Q: What does HSE06-D3(BJ)//r2SCAN+rVV10 give for the reaction Cu(CNCH3)* + CNCH3(g) → Cu(CNCH3)2* at a top Cu atom (originally bonded to 4 Cl) on CuCl2(001) (1.67 nm² cell) (remark: not checked against measurements; a lower magnetic state may exist; a state may be metastable; a structure isn't fully relaxed; another spin state is close in energy; includes a change of distant moments; its electronic state is in doubt)?
A: The ΔE_rxn for the ligand-uptake step is -1.00 eV.

Task: estimate the r2SCAN+rVV10//rev-vdW-DF2 result for CH3N(C)CH2CNCH(ads) → CH3N(C)CH2CNC(ads) + H(ads) on the Co(0001) surface (remark: the same calculation in rev-vdW-DF2 missed its lab check; its magnetic state may differ from rev-vdW-DF2's).
Answer: activation barrier relative to the adsorbed reactant 0.48 eV

Task: estimate the DFT-r2SCAN result for Ta on the Si site (TaSi) in titanium disilicide [Cmcm, no. 63] (most stable of the symmetry-inequivalent sites, chemical-potential limits from the pure elements or the onset of spontaneous vacancies, other compounds neglected) (remark: not checked against measurements).
Answer: solution energy of Ta under Ti-rich conditions, relative to bulk Ta 0.43 eV and solution energy of Ta under Si-rich conditions, relative to bulk Ta 1.13 eV

Task: estimate the PBEsol on HSE06 geometries result for a vacancy of Al next to interstitial H in θ-Al2O3 [C2/m] (charge 0, spin 1, on the Al site with 4 O at a mean 1.77 Å, about C1 symmetry, nucleus: O with 4 Al at 1.80 to 2.03 Å, 2.64 Å from the atom with the most spin).
Answer: isotropic ¹⁷O hyperfine constant A_iso -2.23 MHz, ¹⁷O dipolar hyperfine coupling T (A∥ = a_iso + 2T) -3.81 MHz, nuclear quadrupole coupling constant of ¹⁷O -0.88 MHz and ∫(ρ↑ − ρ↓) dV over the atom's Voronoi cell 0.044 electrons

Q: What does r2SCAN+rVV10//rev-vdW-DF2 give for Al(CH3)2* + NiCl2* -> Al(CH3)2Cl* + NiCl* on Al-terminated NiAl (100) (remark: the same calculation in rev-vdW-DF2 missed its lab check; close to its periodic image, so may depend on the cell's size; further bonds break past the saddle)?
A: The reaction barrier referenced to the separately adsorbed reactants is 0.53 eV.

Q: What does r2SCAN ΔSCF on r2SCAN+rVV10 geometries give for a surface Cu atom (bonded to 9 Cu, and to As of the adsorbate; 0.1 Å above the adsorbate-free surface's top heavy atom) beside intact adsorbed As(NMe2)3 on clean Cu(111) surface (θ = 1.14 nm⁻²) (remark: its lab check passed, but had no case like this)?
A: The binding energy of the Cu 2p3/2 photoemission line (zero at the Fermi level, calibrated using one measured line) is 933.07 eV, the Cu 2p3/2 core-level shift with respect to the substrate line is 0.27 eV, the initial-state component of the Cu 2p3/2 binding energy shift with respect to the substrate line is 0.38 eV and the relaxation contribution to the Cu 2p3/2 chemical shift with respect to the substrate peak is -0.11 eV.

Q: What does LAK + Landauer transport give for Mo impurity at the bcc W Σ9 (114)[1-10] symmetric tilt GB (substitutional solute on the W site, 4.69 atoms nm⁻²) (remark: the same calculation in r2SCAN missed its lab check on pure metals' clean boundaries; may not be converged)?
A: The impurity-induced excess boundary resistance (resistance × area) is 0.040 fΩ m², the specific resistance is 1.58 fΩ m², the mean electron reflectivity is 54.7 % and the area-normalised Landauer conductance, G/A is 0.3462 ×10¹⁵ S/m².

Q: What does PBE0-D3(BJ)//ωB97X-D3(BJ) give for the gas-phase dissociative electron attachment e⁻ + Co(acac)(C4H6) → Co(C4H6) + acac⁻ (acac: acetylacetonato, ligand: butadiene) (remark: not checked against measurements; a ground state's spin is unsure)?
A: The thermodynamic threshold (T = 0 K) is 1.59 eV.